Calculated properties

r2SCAN+rVV10 predicts that the reaction Si-O + NH3 → Si-NH2 + H-O of one molecule with one Si-O bond in Hf2Si2O5N2 in the amorphous state (one low-TS site: 1.61 Å Si–O bond, target Si with 3 O and 1 N nearest neighbours, departing O with 1 Si and 1 Hf nearest neighbours at an angle of 166° to the bond) (remark: a learned potential made the glass; other bonds change too) has a ZPE correction to the energy of the unreacted molecule next to the bond (relative to the free gas and bare glass) of 0.15 eV. r2SCAN+rVV10 predicts that the reaction Al-O + NH3 → Al-NH2 + H-O of one molecule with one Al-O bond in LaAlO3 in the amorphous state (one typical site, d(Al–O) = 1.81 Å, ∠Al–O–X = 94°, 97° and 158° to this bond, attacked Al coordination 4 O, leaving O coordination 2 Al + 2 La) (remark: a learned potential made the glass; other bonds change too) has a ZPE correction to the energy of the unreacted molecule next to the bond (relative to the free gas and bare glass) of 0.14 eV. r2SCAN+rVV10 predicts that the reaction Si-Si + CH3OH → Si-OCH3 + H-Si of one molecule with one Si-Si bond in a-SiC:H with 42 at.% H (modeled as Si40C44H60) (selected typical bond: 2.47 Å, target Si coordination: 3 C and 1 Si, leaving Si coordination: 3 C and 1 Si, angles to the bond at the leaving atom: 101°, 110°, 119°) (remark: the glass is a bond-switching model) has a ZPE correction to the energy of the unreacted molecule next to the bond (relative to the free gas and bare glass) of 0.13 eV, a change in zero-point energy from the isolated gas molecule and empty glass to the transition state of 0.03 eV and a ZPE(products) − ZPE(free reactant molecule) − ZPE(empty glass) of 0.09 eV. r2SCAN+rVV10 predicts that the reaction Si-C + CH3OH → Si-OCH3 + H-C of one molecule with one Si-C bond in a-SiOCN containing 11 at.% H (Si40O40N18C10H14 cell) (one typical site, d(Si–C) = 1.86 Å, ∠Si–C–X = 109°, 110° and 112° to this bond, attacked Si coordination 2 O + 1 N + 1 C, leaving C coordination 2 H + 2 Si) (remark: the glass is a bond-switching model) has a ZPE correction to the energy of the unreacted molecule next to the bond (relative to the free gas and bare glass) of 0.05 eV and a change in zero-point energy from the isolated gas molecule and empty glass to the transition state of -0.07 eV.